Relaxed structures from a DFT study of interstitial Ti at the perfect 60° dislocation in Si (Fd-3m)

They can include metastable forms and reference structures, such as a clean host or a free molecule. Learned potentials proposed many of the starting structures, and made any amorphous part.

The defect in the dipole's cell (Si576Ti, charge +1, net moment 3 μB), relaxed in r2SCAN:
577
Lattice="18.2425 -18.9558 -1.0481 21.6862 18.9558 0.6063 0 0 15.3992" pbc="T T T"
Si 23.82 -0.4 -0.182
Si 25.959 0.444 -0.194
Si 17.625 -2.762 -0.061
Si 19.824 -16.199 0.008
Si 22.109 -15.403 0.022
Si 15.476 -3.598 0.007
Si 22.101 -3.56 -0.034
Si 24.309 -2.737 -0.013
Si 15.485 -15.429 0.065
Si 15.637 -13.079 0.134
Si 22.272 -13.034 0.071
Si 24.546 -12.274 0.113
Si 17.842 -12.249 0.088
Si 17.888 -9.89 0.106
Si 24.589 -9.879 0.11
Si 20.099 -9.086 0.082
Si 13.498 -6.832 0.145
Si 20.043 -6.723 0.051
Si 26.832 -6.655 0.131
Si 15.639 -5.95 0.087
Si 22.253 -5.925 0.053
Si 29.093 -3.304 0.136
Si 11.298 -3.18 0.142
Si 13.539 -9.149 0.174
Si 26.845 -9.081 0.172
Si 29.079 -5.755 0.204
Si 11.34 -9.879 0.342
Si 31.53 -2.626 0.348
Si 10.892 -0.932 0.331
Si 32.236 -0.319 0.447
Si 9.127 -6.143 0.481
Si 38.8 -0.421 0.511
Si 34.51 0.402 0.514
Si 6.913 -6.783 0.603
Si 9.143 -3.857 0.586
Si 34.952 2.738 0.727
Si 4.992 -2.747 0.755
Si 30.792 3.849 0.899
Si 33.025 6.772 0.879
Si 5.435 -0.412 0.968
Si 7.71 0.307 1.038
Si 1.149 0.414 0.972
Si 30.809 6.134 1.001
Si 29.044 0.917 1.148
Si 8.399 2.616 1.133
Si 28.596 9.867 1.14
Si 28.638 3.165 1.338
Si 10.841 3.282 1.343
Si 10.838 5.734 1.299
Si 26.437 6.819 1.336
Si 13.084 9.042 1.325
Si 26.397 9.137 1.307
Si 24.303 13.068 1.348
Si 17.677 5.91 1.432
Si 24.296 5.936 1.394
Si 13.093 6.62 1.364
Si 19.888 6.707 1.431
Si 19.837 9.07 1.4
Si 15.341 9.836 1.376
Si 22.048 9.877 1.375
Si 15.422 12.229 1.428
Si 22.098 12.236 1.394
Si 17.684 13.027 1.413
Si 24.459 15.419 1.417
Si 15.622 2.722 1.496
Si 22.309 2.748 1.542
Si 17.829 3.544 1.515
Si 24.458 3.584 1.473
Si 17.839 15.395 1.465
Si 20.125 16.192 1.474
Si 13.975 -0.459 1.675
Si 20.537 -0.413 1.727
Si 16.114 0.385 1.663
Si 22.713 0.406 1.734
Si 27.183 -0.291 1.753
Si 18.759 -15.398 1.945
Si 18.754 -3.569 1.88
Si 25.54 -3.498 1.942
Si 14.375 -2.809 1.926
Si 20.937 -2.761 1.869
Si 16.523 -16.235 1.968
Si 18.928 -13.038 2.002
Si 21.167 -12.238 1.997
Si 21.216 -9.871 2.006
Si 16.794 -9.097 2.036
Si 23.454 -9.082 2.024
Si 16.735 -6.744 2.012
Si 23.413 -6.702 1.988
Si 18.918 -5.928 1.968
Si 25.645 -5.883 2.028
Si 12.363 -3.908 2.046
Si 27.781 -2.606 1.997
Si 14.576 -12.26 2.067
Si 14.61 -9.924 2.095
Si 27.97 -9.928 2.115
Si 30.222 -6.627 2.144
Si 12.434 -6.19 2.122
Si 10.236 -9.162 2.305
Si 32.505 -5.872 2.256
Si 32.64 -3.487 2.278
Si 34.989 -2.756 2.345
Si 31.168 0.716 2.264
Si 10.229 -6.862 2.366
Si 35.505 -0.426 2.435
Si 8.125 -2.952 2.546
Si 37.774 0.384 2.453
Si 5.865 -5.964 2.551
Si 5.939 -3.637 2.648
Si 33.957 3.617 2.669
Si 10.846 -0.9 2.776
Si 31.753 2.94 2.761
Si 34.056 5.947 2.774
Si 2.191 -0.397 2.897
Si 4.479 0.405 2.936
Si 8.568 -0.671 2.959
Si 4.953 2.741 2.994
Si 29.715 6.831 2.976
Si 29.697 9.133 3.037
Si 7.299 3.462 3.06
Si 7.418 5.853 3.094
Si 27.55 6.05 3.242
Si 9.706 6.593 3.199
Si 11.957 9.895 3.224
Si 25.308 9.936 3.226
Si 12.149 2.62 3.323
Si 14.286 5.869 3.309
Si 16.521 6.683 3.346
Si 23.19 6.727 3.318
Si 16.486 9.063 3.314
Si 23.137 9.081 3.294
Si 18.723 9.857 3.325
Si 18.78 12.225 3.339
Si 25.345 12.262 3.258
Si 21.019 13.03 3.33
Si 25.557 2.799 3.416
Si 14.396 3.487 3.386
Si 21.174 3.558 3.447
Si 27.644 3.725 3.37
Si 21.007 5.916 3.362
Si 21.193 15.39 3.389
Si 23.436 16.221 3.371
Si 12.69 0.302 3.503
Si 18.992 2.746 3.461
Si 17.221 -0.425 3.631
Si 19.384 0.4 3.623
Si 23.924 -0.389 3.681
Si 26.09 0.49 3.681
Si 22.106 -3.554 3.814
Si 17.633 -2.768 3.795
Si 24.321 -2.737 3.836
Si 19.823 -16.196 3.859
Si 15.468 -15.429 3.9
Si 22.105 -15.395 3.87
Si 22.27 -13.029 3.92
Si 17.84 -12.251 3.935
Si 20.099 -9.085 3.93
Si 20.046 -6.72 3.897
Si 15.638 -5.957 3.942
Si 22.258 -5.921 3.898
Si 15.486 -3.603 3.852
Si 11.221 -3 3.856
Si 15.63 -13.075 3.971
Si 24.544 -12.268 3.959
Si 17.887 -9.89 3.954
Si 24.589 -9.876 3.957
Si 26.844 -9.078 4.017
Si 13.51 -6.872 4.049
Si 26.833 -6.653 3.972
Si 29.081 -5.761 4.036
Si 29.078 -3.311 3.976
Si 13.542 -9.182 4.053
Si 11.337 -9.904 4.197
Si 31.5 -2.633 4.181
Si 32.06 -0.298 4.202
Si 9.136 -6.097 4.319
Si 34.405 0.413 4.321
Si 6.922 -6.756 4.445
Si 9.136 -3.799 4.411
Si 38.809 -0.429 4.364
Si 5.017 -2.748 4.621
Si 34.925 2.738 4.559
Si 33.015 6.744 4.736
Si 1.136 0.419 4.816
Si 30.801 3.787 4.769
Si 5.537 -0.424 4.858
Si 30.801 6.085 4.862
Si 7.881 0.287 4.976
Si 8.433 2.623 4.994
Si 28.599 9.891 4.985
Si 26.424 6.859 5.131
Si 26.393 9.169 5.127
Si 10.856 3.293 5.201
Si 10.846 5.743 5.152
Si 24.296 5.944 5.239
Si 13.096 6.631 5.212
Si 13.086 9.056 5.168
Si 15.341 9.856 5.225
Si 22.05 9.877 5.227
Si 15.395 12.249 5.221
Si 22.102 12.237 5.246
Si 24.311 13.064 5.209
Si 15.612 2.721 5.344
Si 28.716 2.987 5.323
Si 24.447 3.589 5.328
Si 17.675 5.903 5.284
Si 19.887 6.704 5.284
Si 19.838 9.07 5.252
Si 17.667 13.019 5.262
Si 17.837 15.384 5.309
Si 24.475 15.418 5.28
Si 20.12 16.187 5.322
Si 22.3 2.754 5.385
Si 17.827 3.536 5.366
Si 13.843 -0.505 5.497
Si 16.009 0.373 5.499
Si 22.712 0.411 5.549
Si 20.549 -0.414 5.557
Si 18.758 -3.572 5.733
Si 20.939 -2.761 5.717
Si 27.244 -0.316 5.675
Si 16.508 -16.23 5.81
Si 18.752 -15.401 5.793
Si 21.164 -12.241 5.847
Si 23.41 -6.707 5.836
Si 18.926 -5.93 5.818
Si 12.291 -3.739 5.81
Si 25.535 -3.508 5.794
Si 14.378 -2.813 5.764
Si 18.924 -13.041 5.851
Si 14.594 -12.274 5.922
Si 21.214 -9.873 5.856
Si 16.799 -9.095 5.887
Si 23.452 -9.086 5.873
Si 16.743 -6.741 5.862
Si 12.386 -6.064 5.938
Si 25.643 -5.89 5.874
Si 27.781 -2.636 5.85
Si 14.628 -9.949 5.955
Si 27.971 -9.921 5.96
Si 30.221 -6.617 5.987
Si 10.239 -9.145 6.145
Si 32.505 -5.86 6.071
Si 32.641 -3.47 6.112
Si 10.22 -6.842 6.205
Si 34.988 -2.75 6.184
Si 35.466 -0.413 6.242
Si 31.369 0.662 6.216
Si 37.754 0.388 6.283
Si 5.882 -5.958 6.407
Si 8.187 -2.951 6.42
Si 29.09 0.885 6.4
Si 5.983 -3.628 6.512
Si 34.001 3.626 6.532
Si 31.815 2.942 6.633
Si 34.073 5.952 6.629
Si 2.172 -0.393 6.727
Si 4.441 0.417 6.746
Si 4.952 2.748 6.835
Si 29.707 6.849 6.814
Si 8.77 -0.728 6.916
Si 7.299 3.478 6.9
Si 7.417 5.864 6.938
Si 29.7 9.149 6.877
Si 9.706 6.601 7.046
Si 27.572 3.895 7.133
Si 27.501 6.177 7.058
Si 23.142 9.084 7.145
Si 11.958 9.903 7.071
Si 25.326 9.911 7.086
Si 25.362 12.248 7.115
Si 12.151 2.59 7.181
Si 14.392 3.479 7.238
Si 14.282 5.865 7.159
Si 21.015 5.914 7.214
Si 16.517 6.68 7.195
Si 23.199 6.73 7.169
Si 16.483 9.059 7.153
Si 18.719 9.855 7.176
Si 18.778 12.223 7.18
Si 21.015 13.027 7.179
Si 21.185 15.387 7.235
Si 23.421 16.225 7.212
Si 18.996 2.746 7.312
Si 25.559 2.797 7.253
Si 21.179 3.554 7.3
Si 17.22 -0.421 7.446
Si 12.753 0.276 7.426
Si 23.819 -0.399 7.516
Si 19.396 0.399 7.453
Si 25.957 0.447 7.502
Si 17.625 -2.762 7.639
Si 19.825 -16.198 7.707
Si 22.11 -15.402 7.72
Si 20.043 -6.723 7.749
Si 22.252 -5.925 7.745
Si 15.476 -3.598 7.707
Si 22.099 -3.56 7.664
Si 24.305 -2.736 7.679
Si 15.485 -15.429 7.764
Si 15.637 -13.078 7.833
Si 22.273 -13.034 7.77
Si 24.547 -12.272 7.811
Si 17.843 -12.249 7.787
Si 17.888 -9.89 7.805
Si 24.59 -9.878 7.807
Si 20.098 -9.086 7.781
Si 13.498 -6.832 7.844
Si 26.835 -6.652 7.818
Si 15.639 -5.95 7.786
Si 29.09 -3.298 7.828
Si 11.298 -3.18 7.842
Si 13.539 -9.15 7.873
Si 26.847 -9.078 7.866
Si 29.082 -5.747 7.881
Si 11.34 -9.879 8.041
Si 31.529 -2.617 8.029
Si 10.892 -0.932 8.031
Si 32.236 -0.314 8.134
Si 9.127 -6.143 8.181
Si 38.801 -0.42 8.207
Si 34.511 0.404 8.21
Si 6.913 -6.783 8.303
Si 9.143 -3.857 8.286
Si 34.952 2.739 8.424
Si 4.991 -2.747 8.454
Si 30.793 3.844 8.593
Si 33.025 6.771 8.577
Si 5.435 -0.412 8.667
Si 7.71 0.308 8.737
Si 1.15 0.415 8.671
Si 30.81 6.13 8.7
Si 29.037 0.919 8.843
Si 8.4 2.617 8.832
Si 28.596 9.867 8.84
Si 28.637 3.167 9.038
Si 10.841 3.284 9.042
Si 10.839 5.737 8.995
Si 26.437 6.819 9.036
Si 13.081 9.052 9.012
Si 26.397 9.137 9.007
Si 15.426 12.23 9.005
Si 24.303 13.068 9.048
Si 17.677 5.91 9.132
Si 24.296 5.937 9.094
Si 13.091 6.626 9.06
Si 19.888 6.708 9.131
Si 19.837 9.071 9.1
Si 15.341 9.838 9.071
Si 22.048 9.877 9.075
Si 22.097 12.236 9.094
Si 17.686 13.03 9.11
Si 24.459 15.419 9.116
Si 15.622 2.722 9.195
Si 22.309 2.749 9.241
Si 17.829 3.544 9.215
Si 24.458 3.584 9.173
Si 17.839 15.398 9.154
Si 20.125 16.193 9.172
Si 13.975 -0.459 9.374
Si 20.537 -0.413 9.426
Si 16.114 0.385 9.363
Si 22.713 0.406 9.433
Si 27.178 -0.289 9.451
Si 18.763 -15.395 9.644
Si 18.754 -3.569 9.58
Si 25.53 -3.495 9.636
Si 14.375 -2.809 9.626
Si 20.937 -2.76 9.568
Si 16.528 -16.23 9.667
Si 18.93 -13.036 9.701
Si 21.168 -12.238 9.696
Si 21.216 -9.871 9.705
Si 16.795 -9.097 9.736
Si 23.453 -9.084 9.721
Si 16.735 -6.744 9.711
Si 23.405 -6.705 9.683
Si 18.919 -5.928 9.667
Si 25.635 -5.879 9.706
Si 12.363 -3.908 9.746
Si 27.77 -2.609 9.677
Si 14.577 -12.259 9.766
Si 14.611 -9.923 9.794
Si 27.968 -9.931 9.808
Si 30.209 -6.646 9.813
Si 12.434 -6.19 9.822
Si 32.572 -5.898 9.855
Si 32.679 -3.447 9.935
Si 31.166 0.723 9.945
Si 10.236 -9.163 10.004
Si 35.016 -2.745 10.047
Si 10.229 -6.863 10.066
Si 35.518 -0.416 10.128
Si 8.125 -2.952 10.246
Si 37.784 0.39 10.152
Si 5.865 -5.963 10.251
Si 5.938 -3.637 10.347
Si 33.96 3.619 10.366
Si 10.846 -0.9 10.475
Si 31.755 2.944 10.462
Si 34.057 5.949 10.473
Si 2.192 -0.397 10.596
Si 4.48 0.405 10.635
Si 8.568 -0.671 10.658
Si 4.953 2.741 10.693
Si 29.715 6.829 10.675
Si 29.697 9.132 10.736
Si 7.299 3.461 10.759
Si 7.417 5.852 10.792
Si 27.55 6.051 10.942
Si 9.706 6.59 10.897
Si 11.96 9.884 10.926
Si 25.308 9.936 10.925
Si 12.149 2.62 11.022
Si 14.286 5.87 11.005
Si 16.519 6.686 11.045
Si 23.19 6.727 11.018
Si 16.484 9.067 11.009
Si 23.137 9.082 10.994
Si 18.722 9.857 11.026
Si 18.776 12.225 11.036
Si 25.344 12.262 10.958
Si 21.017 13.03 11.03
Si 25.557 2.799 11.115
Si 14.396 3.488 11.084
Si 21.174 3.557 11.147
Si 27.644 3.725 11.07
Si 21.007 5.916 11.062
Si 21.194 15.39 11.086
Si 23.437 16.221 11.069
Si 12.69 0.302 11.202
Si 18.992 2.747 11.161
Si 17.221 -0.425 11.33
Si 19.384 0.4 11.322
Si 23.922 -0.388 11.381
Si 26.089 0.489 11.381
Si 22.105 -3.553 11.514
Si 17.633 -2.768 11.495
Si 24.32 -2.736 11.536
Si 19.824 -16.195 11.558
Si 15.478 -15.421 11.6
Si 22.106 -15.396 11.57
Si 22.269 -13.031 11.619
Si 17.844 -12.247 11.635
Si 20.1 -9.084 11.629
Si 20.046 -6.719 11.597
Si 15.639 -5.957 11.641
Si 22.258 -5.92 11.597
Si 15.487 -3.603 11.551
Si 11.221 -3 11.556
Si 15.634 -13.069 11.671
Si 24.542 -12.274 11.659
Si 17.888 -9.888 11.654
Si 24.581 -9.883 11.657
Si 26.842 -9.104 11.718
Si 13.511 -6.872 11.749
Si 26.762 -6.683 11.671
Si 28.987 -5.808 11.737
Si 29.049 -3.277 11.66
Si 13.543 -9.183 11.753
Ti 31.372 -5.008 11.838
Si 11.337 -9.904 11.896
Si 31.517 -2.518 11.877
Si 32.091 -0.214 11.904
Si 9.136 -6.097 12.018
Si 34.441 0.433 12.022
Si 6.922 -6.756 12.144
Si 9.135 -3.799 12.11
Si 38.813 -0.426 12.064
Si 5.016 -2.748 12.32
Si 34.936 2.755 12.26
Si 33.015 6.743 12.436
Si 1.139 0.421 12.516
Si 30.8 3.786 12.471
Si 5.536 -0.424 12.558
Si 30.8 6.085 12.562
Si 7.88 0.286 12.675
Si 8.432 2.622 12.693
Si 28.599 9.891 12.684
Si 26.424 6.859 12.831
Si 26.394 9.169 12.827
Si 10.856 3.291 12.9
Si 10.844 5.74 12.851
Si 24.296 5.943 12.938
Si 13.096 6.622 12.911
Si 13.086 9.044 12.866
Si 15.334 9.849 12.923
Si 22.049 9.877 12.926
Si 15.417 12.24 12.922
Si 22.1 12.237 12.946
Si 24.309 13.064 12.909
Si 15.611 2.722 13.043
Si 28.714 2.986 13.023
Si 24.447 3.588 13.028
Si 17.674 5.905 12.984
Si 19.886 6.704 12.984
Si 19.838 9.069 12.951
Si 17.678 13.027 12.965
Si 17.852 15.387 13.009
Si 24.474 15.419 12.98
Si 20.13 16.19 13.021
Si 22.301 2.754 13.084
Si 17.826 3.537 13.065
Si 13.843 -0.505 13.197
Si 16.009 0.374 13.198
Si 22.712 0.411 13.25
Si 20.549 -0.414 13.257
Si 18.759 -3.572 13.433
Si 20.941 -2.761 13.419
Si 27.243 -0.318 13.375
Si 16.511 -16.228 13.511
Si 18.754 -15.4 13.493
Si 21.165 -12.241 13.548
Si 23.402 -6.709 13.539
Si 18.927 -5.929 13.518
Si 12.291 -3.739 13.509
Si 25.532 -3.505 13.496
Si 14.378 -2.813 13.463
Si 18.925 -13.04 13.551
Si 14.595 -12.273 13.622
Si 21.212 -9.874 13.557
Si 16.8 -9.094 13.587
Si 23.451 -9.088 13.575
Si 16.744 -6.741 13.562
Si 12.386 -6.064 13.638
Si 25.633 -5.886 13.595
Si 27.781 -2.64 13.561
Si 14.628 -9.948 13.655
Si 27.966 -9.933 13.668
Si 30.195 -6.671 13.73
Si 10.239 -9.145 13.844
Si 32.673 -3.457 13.845
Si 10.22 -6.842 13.905
Si 32.55 -5.905 13.868
Si 35.01 -2.751 13.883
Si 35.475 -0.411 13.948
Si 31.367 0.67 13.938
Si 37.761 0.391 13.984
Si 5.882 -5.958 14.106
Si 8.186 -2.952 14.119
Si 29.087 0.883 14.102
Si 5.983 -3.628 14.212
Si 34.004 3.628 14.235
Si 31.815 2.951 14.339
Si 34.074 5.954 14.33
Si 2.171 -0.393 14.427
Si 4.44 0.416 14.446
Si 4.951 2.746 14.535
Si 29.707 6.85 14.514
Si 8.77 -0.728 14.615
Si 7.298 3.474 14.6
Si 7.414 5.86 14.639
Si 29.7 9.15 14.576
Si 9.704 6.591 14.748
Si 27.572 3.894 14.833
Si 27.502 6.176 14.758
Si 23.143 9.083 14.844
Si 11.961 9.868 14.774
Si 25.326 9.911 14.785
Si 25.362 12.248 14.814
Si 12.151 2.589 14.881
Si 14.392 3.478 14.938
Si 14.282 5.862 14.86
Si 21.015 5.914 14.913
Si 16.515 6.682 14.894
Si 23.199 6.73 14.868
Si 16.481 9.063 14.856
Si 18.719 9.855 14.874
Si 18.776 12.222 14.885
Si 21.014 13.027 14.879
Si 21.186 15.387 14.937
Si 23.422 16.226 14.913
Si 18.996 2.746 15.011
Si 25.56 2.795 14.953
Si 21.179 3.554 15
Si 17.22 -0.42 15.146
Si 12.753 0.276 15.125
Si 19.395 0.399 15.153
